Simulation summary

HSE06 on r2SCAN geometries run on In-Zn-O in the amorphous phase (In:Zn at. ratio 1:2), O atom (bonded to 3 In; to 3 In and 1 Zn without the defect; 2.76 Å from the defect) at an O vacancy holding one H (charge -1; as H on metal; the missing O was bonded to 1 In and 3 Zn; nearest metals In at 1.9 Å, Zn at 1.9 Å, Zn at 2.3 Å, Zn at 2.4 Å and Zn at 3.6 Å) (remark: such values missed their lab check; a learned potential made the glass; it may ionize in a larger cell; metals trap two of the electrons, and in HSE06 such forms are almost never as stable as charge +1) finished: quadrupole coupling C_Q of ¹⁷O = -1.60 MHz
HSE06 on r2SCAN geometries run on amorphous In-Ga-Zn oxide (In:Ga:Zn = 2:1:1), O atom (bonded to 1 In, 1 Ga and 1 Zn; to 2 In, 1 Ga and 1 Zn without the defect; 3.01 Å from the defect) at an O vacancy (charge +2; the missing O was bonded to 2 In and 1 Ga; nearest metals In at 2.2 Å, Ga at 2.7 Å, Zn at 2.7 Å, In at 2.7 Å and Zn at 3.0 Å) (remark: such values missed their lab check; a learned potential made the glass; the sign means little, as η is near 1) finished: quadrupole coupling C_Q of ¹⁷O = -4.06 MHz
HSE06 on r2SCAN geometries run on Ga-Zn-O in the amorphous phase (Ga:Zn at. ratio 1:2), O atom (bonded to 1 Ga and 3 Zn; 2.94 Å from the defect) at an O vacancy holding one H (charge +1; as H on metal; the missing O was bonded to 2 Ga and 1 Zn; nearest metals Ga at 1.7 Å, Zn at 2.9 Å, Ga at 3.0 Å, Zn at 3.4 Å and Zn at 3.4 Å) (remark: such values missed their lab check; a learned potential made the glass) finished: quadrupole coupling C_Q of ¹⁷O = 2.93 MHz
HSE06 on r2SCAN geometries run on amorphous InGaZnO4 (cooled at 270 K/ps), O atom (bonded to 2 Ga and 1 Zn; 3.53 Å from the defect) at interstitial H (charge -1; as a hydroxyl; nearest metals In at 2.7 Å, In at 2.8 Å, Ga at 3.2 Å, In at 3.5 Å and Zn at 3.5 Å) (remark: such values missed their lab check; a learned potential made the glass; it may ionize in a larger cell; metals trap two of the electrons, and in HSE06 such forms are almost never as stable as charge +1) finished: quadrupole coupling C_Q of ¹⁷O = 4.96 MHz
LAK on r2SCAN geometries run on amorphous In-Ga-Zn oxide (In:Ga:Zn = 1:1:2), O atom (bonded to 1 Ga and 2 Zn; to 1 Ga and 3 Zn without the defect; 3.53 Å from the defect) at interstitial H (charge +1; as a hydroxyl; nearest metals Zn at 2.3 Å, Zn at 2.6 Å, Zn at 2.6 Å, In at 2.7 Å and In at 2.8 Å) (remark: such values missed their lab check; a learned potential made the glass) finished: quadrupole coupling C_Q of ¹⁷O = -5.32 MHz
r²SCAN run on amorphous mixed oxide of indium, gallium and zinc in the atomic proportions 4:2:3, O atom (bonded to 2 In and 1 Ga; 3.51 Å from the defect) at interstitial H (charge +1; as a hydroxyl; nearest metals Zn at 2.3 Å, In at 2.4 Å, Ga at 2.5 Å, Zn at 2.7 Å and In at 3.0 Å) (remark: such values missed their lab check; a learned potential made the glass; includes a lasting rearrangement of the glass) finished: quadrupole coupling C_Q of ¹⁷O = 4.56 MHz, field-gradient asymmetry η = 0.85
HSE06 on r2SCAN geometries run on amorphous mixed oxide of indium, gallium and zinc in the atomic proportions 2:2:1, O atom (bonded to 1 In, 1 Ga and 1 Zn; 3.42 Å from the defect) at interstitial H (charge -1; as a hydroxyl; nearest metals Ga at 2.6 Å, In at 2.6 Å, Ga at 2.6 Å, In at 2.7 Å and Ga at 3.1 Å) (remark: such values missed their lab check; a learned potential made the glass; it may ionize in a larger cell; metals trap two of the electrons, and in HSE06 such forms are almost never as stable as charge +1) finished: quadrupole coupling C_Q of ¹⁷O = -3.91 MHz
LAK on r2SCAN geometries run on amorphous In-Ga oxide (In:Ga = 1:1), O atom (bonded to 3 Ga; 2.79 Å from the defect) at an O vacancy holding one H (charge +1; as H on metal; the missing O was bonded to 1 In and 2 Ga; nearest metals Ga at 1.8 Å, In at 2.0 Å, Ga at 2.7 Å, Ga at 3.0 Å and In at 3.2 Å) (remark: such values missed their lab check; a learned potential made the glass) finished: quadrupole coupling C_Q of ¹⁷O = 5.69 MHz
LAK on r2SCAN geometries run on amorphous mixed oxide of indium, gallium and zinc in the atomic proportions 1:2:1, O atom (bonded to 2 Ga and 1 Zn; 2.96 Å from the defect) at an O vacancy holding one H (charge +1; as H on metal; the missing O was bonded to 3 Ga; nearest metals Ga at 1.9 Å, Ga at 2.3 Å, Ga at 2.3 Å, Zn at 2.5 Å and Ga at 3.4 Å) (remark: such values missed their lab check; a learned potential made the glass) finished: quadrupole coupling C_Q of ¹⁷O = 2.31 MHz
r²SCAN run on amorphous mixed oxide of indium, gallium and zinc in the atomic proportions 3:1:2, O atom (bonded to 1 Ga and 3 Zn; 3.12 Å from the defect) at an O vacancy (charge 0; the missing O was bonded to 2 In, 1 Ga and 1 Zn; nearest metals Ga at 1.5 Å, In at 1.9 Å, Zn at 2.0 Å, In at 2.6 Å and Ga at 3.0 Å) (remark: such values missed their lab check; a learned potential made the glass; the sign means little, as η is near 1) finished: quadrupole coupling C_Q of ¹⁷O = 3.00 MHz, field-gradient asymmetry η = 0.97
HSE06 on r2SCAN geometries run on amorphous Ga-Zn oxide (Ga:Zn = 5:1), O atom (bonded to 2 Ga and 1 Zn; 3.06 Å from the defect) at an O vacancy holding one H (charge -1; as H on metal; the missing O was bonded to 3 Ga; nearest metals Ga at 1.5 Å, Ga at 1.7 Å, Ga at 1.9 Å, Ga at 3.3 Å and Ga at 3.5 Å) (remark: such values missed their lab check; a learned potential made the glass; metals trap two of the electrons, and in HSE06 such forms are almost never as stable as charge +1) finished: quadrupole coupling C_Q of ¹⁷O = 5.39 MHz
LAK on r2SCAN geometries run on In-Zn-O in the amorphous phase (In:Zn at. ratio 2:1), O atom (bonded to 4 In; 3.00 Å from the defect) at interstitial H (charge -1; as H on metal; nearest metals Zn at 1.7 Å, In at 1.8 Å, Zn at 3.0 Å, In at 3.2 Å and In at 3.3 Å) (remark: such values missed their lab check; a learned potential made the glass; usually not the lowest form at this charge) finished: quadrupole coupling C_Q of ¹⁷O = -2.63 MHz
HSE06 on r2SCAN geometries run on In-Ga-O in the amorphous phase (In:Ga at. ratio 3:1), O atom (bonded to 1 In and 2 Ga at 1.82 to 2.15 Å) (the lower in coupling of 2 such), non-defective cell, melt-quench realization 4 (remark: such values missed their lab check; a learned potential made the glass) finished: quadrupole coupling C_Q of ¹⁷O = -5.53 MHz
r²SCAN run on amorphous mixed oxide of indium, gallium and zinc in the atomic proportions 10:1:1, O atom (bonded to 2 In and 1 Ga; 3.08 Å from the defect) at an O vacancy holding one H (charge -1; as H on metal; the missing O was bonded to 3 In; nearest metals Ga at 1.6 Å, In at 2.1 Å, In at 2.1 Å, In at 2.2 Å and In at 3.9 Å) (remark: such values missed their lab check; a learned potential made the glass; it may ionize in a larger cell; metals trap two of the electrons, and in HSE06 such forms are almost never as stable as charge +1) finished: quadrupole coupling C_Q of ¹⁷O = 5.45 MHz, field-gradient asymmetry η = 0.64
HSE06 on r2SCAN geometries run on amorphous In-Ga-Zn oxide (In:Ga:Zn = 2:1:2), O atom (bonded to 2 In, 1 Ga and 1 Zn; 3.32 Å from the defect) at an O vacancy (charge +2; the missing O was bonded to 1 In and 2 Ga; nearest metals Ga at 2.6 Å, In at 2.7 Å, Ga at 2.8 Å, Zn at 3.3 Å and Ga at 3.3 Å) (remark: such values missed their lab check; a learned potential made the glass) finished: quadrupole coupling C_Q of ¹⁷O = 3.27 MHz
r²SCAN run on amorphous mixed oxide of indium, gallium and zinc in the atomic proportions 1:3:2, O atom (bonded to 1 Ga and 2 Zn at 1.81 to 1.96 Å), non-defective cell, melt-quench realization 3 (remark: such values missed their lab check; a learned potential made the glass; the sign means little, as η is near 1) finished: quadrupole coupling C_Q of ¹⁷O = -3.58 MHz, field-gradient asymmetry η = 0.94
HSE06 on r2SCAN geometries run on Ga-Zn-O in the amorphous phase (Ga:Zn at. ratio 1:1), O atom (bonded to 2 Ga and 2 Zn; 3.96 Å from the defect) at interstitial H (charge -1; as a hydroxyl; nearest metals Ga at 2.5 Å, Ga at 2.5 Å, Zn at 2.5 Å, Zn at 2.6 Å and Zn at 2.8 Å) (remark: such values missed their lab check; a learned potential made the glass; metals trap two of the electrons, and in HSE06 such forms are almost never as stable as charge +1) finished: quadrupole coupling C_Q of ¹⁷O = 2.25 MHz
r2SCAN with semicore states run on Ga-Zn-O in the amorphous phase (Ga:Zn at. ratio 2:1), O atom (bonded to 2 Ga and 1 Zn at 1.82 to 2.00 Å), non-defective cell, melt-quench realization 1 (remark: such values missed their lab check; a learned potential made the glass) finished: quadrupole coupling C_Q of ¹⁷O = 4.92 MHz
LAK on r2SCAN geometries run on amorphous mixed oxide of indium, gallium and zinc in the atomic proportions 4:1:1, O atom (bonded to 3 In; 4.00 Å from the defect) at interstitial H (charge -1; as H on metal; nearest metals In at 1.8 Å, In at 1.9 Å, Zn at 3.1 Å, In at 3.3 Å and Ga at 3.3 Å) (remark: such values missed their lab check; a learned potential made the glass; usually not the lowest form at this charge) finished: quadrupole coupling C_Q of ¹⁷O = 3.53 MHz
HSE06 on r2SCAN geometries run on amorphous mixed oxide of indium, gallium and zinc in the atomic proportions 5:1:3, O atom (bonded to 2 In and 1 Zn; 2.81 Å from the defect) at interstitial H (charge +1; as a hydroxyl; nearest metals Zn at 2.4 Å, In at 2.7 Å, In at 2.9 Å, In at 2.9 Å and In at 2.9 Å) (remark: such values missed their lab check; a learned potential made the glass; includes a lasting rearrangement of the glass) finished: quadrupole coupling C_Q of ¹⁷O = 3.77 MHz
LAK on r2SCAN geometries run on amorphous mixed oxide of indium, gallium and zinc in the atomic proportions 2:3:1, O atom (bonded to 1 In and 2 Ga; 2.62 Å from the defect) at interstitial H (charge -1; as H on metal; nearest metals Ga at 1.6 Å, Zn at 1.7 Å, Ga at 2.5 Å, Ga at 3.0 Å and In at 3.0 Å) (remark: such values missed their lab check; a learned potential made the glass; usually not the lowest form at this charge; includes a lasting rearrangement of the glass) finished: quadrupole coupling C_Q of ¹⁷O = 3.35 MHz
r²SCAN run on In2O3 in the amorphous phase, O atom (bonded to 4 In; 2.91 Å from the defect) at interstitial H (charge -1; as H on metal; nearest metals In at 1.8 Å, In at 2.0 Å, In at 3.1 Å, In at 3.4 Å and In at 3.4 Å) (remark: such values missed their lab check; a learned potential made the glass; usually not the lowest form at this charge; includes a lasting rearrangement of the glass) finished: quadrupole coupling C_Q of ¹⁷O = 2.40 MHz, field-gradient asymmetry η = 0.57
r2SCAN with semicore states run on In-Zn-O in the amorphous phase (In:Zn at. ratio 5:1), O atom (bonded to 3 In at 2.06 to 2.18 Å) (the higher in coupling of 2 such), non-defective cell, melt-quench realization 2 (remark: such values missed their lab check; a learned potential made the glass) finished: quadrupole coupling C_Q of ¹⁷O = 4.92 MHz
LAK on r2SCAN geometries run on amorphous mixed oxide of indium, gallium and zinc in the atomic proportions 5:1:6, O atom (bonded to 2 In, 1 Ga and 1 Zn at 1.89 to 2.44 Å), non-defective cell, melt-quench realization 1 (remark: such values missed their lab check; a learned potential made the glass) finished: quadrupole coupling C_Q of ¹⁷O = -2.82 MHz